We ran transition-state theory on rev-vdW-DF2//r2SCAN+rVV10 on trichloro(cyclopentadienyl)hafnium adsorbed on a full inhibitor layer of bis(dimethylamino)dimethylsilane (bound by SiMe2(NMe2)2 → SiC6H17N2* + ½ H2; 1.9 per nm²), less one molecule per cell, on clean Ru(0001) surface (surface cell area 1.57 nm², p = 10 Pa) (remark: not checked against measurements; with estimated vibrations) and found that its log10 of the equilibrium fractional coverage by the intact molecule, ignoring reactions (250 °C) is 0.0.